PET-MAD-S 1.6 (machine-learned potential) gives NbW2VC4 [Cmmm] a heat of formation of -0.2 eV atom⁻¹.